Computed values

DFT (PBEsol) predicts that rhombohedral Ba2SrIn3Si3H3 (#146) has a hole mass (harmonic mean over directions) of 0.554 m_e and a median energy of the optical transitions of 2.448 eV.
GLLB-SC gives vacancy-ordered double perovskite Cs2PtCl6 (Fm-3m) (+1.6% uniaxial strain along [110], other dimensions held) (remark: doubtful) a hole mass (harmonic mean over directions) of 4.527 m_e.
DFT (PBEsol) predicts that tetragonal Na2CaBr4 (#139) has a hole mass (harmonic mean over directions) of 1.577 m_e.
r2SCAN meta-GGA predicts that orthorhombic Sc2Se3 (scandium(III) selenide) (#70) (+3% uniaxial strain along [001], other dimensions held) has a hole mass (harmonic mean over directions) of 0.377 m_e, an energy relative to the unstrained cell of 6.643 meV/atom and a uniaxial stress, positive in tension of 2.959 GPa.